Computed values

## rhombohedral ordered Mg0.2Cd0.2Zn0.6Se (space group R3m)
the study of doping limits (r2SCAN+rVV10, against HSE06's band edges) results
n-type Fermi-level pinning position below the conduction band edge: -0.16 eV

## cubic ordered Ge0.125Si0.875 (space group P-43m)
the study of doping limits (r2SCAN, against HSE06's band edges) results
n-type Fermi-level pinning position below the conduction band edge: -1.38 eV
VBM-referenced Fermi energy at the hole-doping limit: -1.45 eV
minimum of the electron and hole doping limits: -1.45 eV

## orthorhombic Tl2TiO3 (space group Pnma)
the study of doping limits (r2SCAN, against HSE06's band edges) results
n-type Fermi-level pinning position below the conduction band edge: 0.16 eV

## rhombohedral ZnGaPS (space group R3m)
the study of doping limits (r2SCAN+rVV10, against HSE06's band edges) results
n-type Fermi-level pinning position below the conduction band edge: 0.72 eV

## orthorhombic ordered W0.5Mo0.5SeS (space group Pmma)
the study of doping limits (r2SCAN+rVV10, against HSE06's band edges) results
n-type Fermi-level pinning position below the conduction band edge: -1.17 eV

## InGaO3 (space group R3m)
the study of doping limits (r2SCAN, against HSE06's band edges) results
n-type Fermi-level pinning position below the conduction band edge: -1.74 eV
VBM-referenced Fermi energy at the hole-doping limit: 1.14 eV

## monoclinic LiAgCuMg4In2AlS10 (space group C2)
the study of doping limits (r2SCAN, against HSE06's band edges) results
n-type Fermi-level pinning position below the conduction band edge: 0.69 eV
VBM-referenced Fermi energy at the hole-doping limit: 0.87 eV
minimum of the electron and hole doping limits: 0.69 eV

## WSeS (space group Pnma)
the study of doping limits (r2SCAN+rVV10, against HSE06's band edges) results
n-type Fermi-level pinning position below the conduction band edge: -1.00 eV